Simulation summary

| Crystal | Symmetry | System | measured | Theory | Remark | Result |
|---|---|---|---|---|---|---|
| iodine trifluoride | Cmc21 | at 2 GPa | - | DSH | - | calculated direct band gap 4.409 eV |
| AlSiP | P3m1 | under uniaxial strain of -4.5% in the [0001] direction | - | r2SCAN meta-GGA | - | calculated direct band gap 1.683 eV |
| BiIn2YSeS3 | Pm | - | - | M11 | doubtful: the cells may differ in a second way, such as a distortion that only some of them made, so their differences needn't come from the stated change | calculated direct band gap 5.806 eV |
| Be3CdSeTe3 | Amm2 | - | - | HSE06 hybrid DFT | - | calculated direct band gap 2.663 eV; mh* (harmonic average over directions) 0.315 m_e |
| AlB2N3 | Cm | (001) in-plane biaxial strain of -1% | - | rev-vdW-DF2 | - | calculated direct band gap 3.295 eV |
| VMg3O4 | P2/c | -3.6% equibiaxial strain in (100), other strain components zero | - | r2SCAN+rVV10 | - | calculated direct band gap 2.772 eV |
| YRbS2 | P63/mmc | - | - | HSE06 hybrid DFT | - | calculated direct band gap 4.043 eV |
| Ba2CaO3 | Immm | on the lattice of Ba2SrO3 | - | mBJ | - | calculated direct band gap 3.637 eV |
| cyanogen | Pbca | at 2 GPa | - | HSE06+D3 | - | calculated direct band gap 5.772 eV |
| Bi4S3OCl4 | P3m1 | - | - | HSE06 hybrid DFT | - | calculated direct band gap 2.537 eV; mh* (harmonic average over directions) 0.699 m_e |
| LiNbO3-type magnesium titanate | - | uniaxial [11-20] strain of +2%, laterally clamped | unstrained MgTiO3 (R-3): band gap = 3.7 eV (298 K) | HSE06 hybrid DFT | - | calculated direct band gap 5.271 eV |
| tungsten trioxide | Pbcm | under uniaxial strain of +1.5% in the [100] direction | unstrained WO3 (P21/c): smallest direct gap = 3.5 eV (direct optical gap, photoelectrochemical) | HSE06 hybrid DFT | - | calculated direct band gap 2.566 eV |
| ordered Cd0.2Zn0.8Se0.2Te0.8 | R3m | (10-10) in-plane biaxial strain of -2.4% | - | HSE06 hybrid DFT | - | calculated direct band gap 1.229 eV; strain energy 9.318 meV per atom; direction-averaged in-plane stress σip (positive for tension) -2.182 GPa |
| 2H-silicon carbide | P63mc | uniaxial [1-100] strain of +2.4%, laterally clamped | unstrained SiC (3C, F-43m): smallest direct gap = 5.8 eV (X5v-X1c critical point transition, assigned with band calculation, reflectivity) | HSE06 hybrid DFT | - | calculated direct band gap 4.895 eV |
| Zn2CaK2Te4 | C2/m | using the K2CaCd2Te4 cell parameters | - | DFT-LDA | - | calculated direct band gap 1.242 eV |
| ordered In0.25Ga0.75P0.75As0.25 | Amm2 | uniaxial [001] strain of +1%, laterally clamped | - | B1WC | - | calculated direct band gap 1.698 eV |
| KIrTe2 | P-3m1 | - | - | r2SCAN meta-GGA | - | calculated direct band gap 1.353 eV |
| RbCdYF6 | P312 | - | - | HSE06 hybrid DFT | - | calculated direct band gap 7.249 eV |
| ordered In0.5Al0.5P0.5Sb0.5 | Pmm2 | - | - | GW (G₀W₀@r2SCAN) | - | calculated direct band gap 1.018 eV |
| ordered Mg0.5Cd0.5GeP2 | I-4 | - | - | DFT (PBEsol) | - | calculated direct band gap 1.339 eV |
| CdZnSeTe | Pmm2 | +3% biaxial strain in the (001) plane | - | SOGGA | - | calculated direct band gap 0.599 eV |
| TiCs2F4Cl2 | C2/m | at 1 GPa | - | HISS | - | calculated direct band gap 5.674 eV |
| cubic rubidium magnesium chloride | - | (110) in-plane biaxial strain of +1% | - | r2SCAN+D4 | - | calculated direct band gap 5.513 eV |
| BiAgSeS | P3m1 | on the lattice of YAgSeS | - | r2SCAN+SOC | - | calculated direct band gap 0.415 eV |